PBEsol+DMFT gives RhPt4Al5 (space group P4/mmm) a largest lasting moment of a d shell in the paramagnet of 0.096 μB, a largest instantaneous moment of a d shell of 1.101 μB and a mass enhancement of the quasiparticles of 1.035.
PBEsol+DMFT predicts that Mg₃Pt₆CoNi₂ (space group C2/m, No. 12) has a largest lasting moment of a d shell in the paramagnet of 1.566 μB, a largest instantaneous moment of a d shell of 1.875 μB and a mass enhancement of the quasiparticles of 2.538.
PBEsol+DMFT gives HfMoS₃Te (space group P3m1, No. 156) (pressure: 3 GPa) a largest lasting moment of a d shell in the paramagnet of 0.091 μB, a largest instantaneous moment of a d shell of 1.743 μB and a mass enhancement of the quasiparticles of 1.019.
PBEsol+DMFT gives W₂RuPt (space group P4/mmm, No. 123) a largest lasting moment of a d shell in the paramagnet of 0.057 μB, a largest instantaneous moment of a d shell of 1.512 μB and a mass enhancement of the quasiparticles of 1.044.
PBEsol+DMFT gives MnHgCl2 (space group C2/m) (+1.6% biaxial strain in the (010) plane) a largest lasting moment of a d shell in the paramagnet of 4.857 μB and a largest instantaneous moment of a d shell of 4.871 μB.
PBEsol+DMFT gives TiNbAl₂ (space group P4/mmm, No. 123) a largest lasting moment of a d shell in the paramagnet of 0.171 μB, a largest instantaneous moment of a d shell of 1.718 μB and a mass enhancement of the quasiparticles of 1.152.
PBEsol+DMFT predicts that MnRu₂Sb (space group Fm3̄m, No. 225) has a largest lasting moment of a d shell in the paramagnet of 3.701 μB and a largest instantaneous moment of a d shell of 3.835 μB.
PBEsol+DMFT predicts that TaNbAu (space group P4/nmm, No. 129) has a largest lasting moment of a d shell in the paramagnet of 0.083 μB, a largest instantaneous moment of a d shell of 1.719 μB and a mass enhancement of the quasiparticles of 1.035.
PBEsol+DMFT predicts that dititanium trioxide (Ti₂O₃) (space group Immm, No. 71) has a largest lasting moment of a d shell in the paramagnet of 0.177 μB, a largest instantaneous moment of a d shell of 1.340 μB and a mass enhancement of the quasiparticles of 1.367.
PBEsol+DMFT gives Ti4IrZn3 (space group P4/mmm) (on the lattice of Sc4IrZn3) a largest lasting moment of a d shell in the paramagnet of 0.314 μB, a largest instantaneous moment of a d shell of 1.736 μB and a mass enhancement of the quasiparticles of 1.312.
PBEsol+DMFT predicts that VW₂N₃ (space group Cm, No. 8) has a largest lasting moment of a d shell in the paramagnet of 0.237 μB, a largest instantaneous moment of a d shell of 1.734 μB and a mass enhancement of the quasiparticles of 1.164.
PBEsol+DMFT gives In₂CuO₄ (space group P4/ncc, No. 130) (using the Bi₂CuO₄ cell parameters) a largest lasting moment of a d shell in the paramagnet of 0.832 μB and a largest instantaneous moment of a d shell of 0.938 μB.